First-principles data

a calculation of effective masses (r²SCAN on HSE06's structure, without spin-orbit coupling) run on orthorhombic SrLiAs (Pnma) finished: mean hole mass = 0.51 mₑ, density-of-states mass of the electrons = 0.66 mₑ, electron mass in the lightest direction = 0.24 mₑ, electron mass in the heaviest direction = 1.30 mₑ, electrons' distance to the next band at their edge = 0.47 eV, density-of-states mass of the holes = 0.58 mₑ
HSE06 run on orthorhombic GaTeCl (Pmn2_1) finished: calculated band gap = 3.07 eV
the Bethe-Salpeter equation (on r²SCAN's bands) run on trigonal ZrAg2Cl6 (P-31m) finished: binding energy of the lowest singlet exciton by the Bethe-Salpeter equation = 0.659 eV, height of the first bright exciton above the lowest singlet = 95 meV, total oscillator strength of the first bright exciton = 0.70 per nm³, height of the lowest singlet exciton above the lowest triplet = 61.5 meV
r²SCAN, from the Fermi surface run on orthorhombic Ga2V2TiHf (Amm2) finished: mean plasma frequency = 2.36 eV
r²SCAN run on orthorhombic PdGeO3 (Pmma) finished: formation energy = -1.18 eV/atom
r²SCAN run on BaPt3P (P4/nmm) finished: magnetic moment = 0.00 μB/atom
the Bethe-Salpeter equation (on r²SCAN's bands, from HSE06's gap) run on orthorhombic GaBa2SbS5 (Pnma), gap: HSE06 finished: photon energy of the first bright exciton (counted from HSE06's gap) = 2.80 eV
r²SCAN, of the electrons alone, at long wavelengths run on orthorhombic Ba2OBr2 (Ibam) finished: refractive index = 1.804, birefringence = 0.026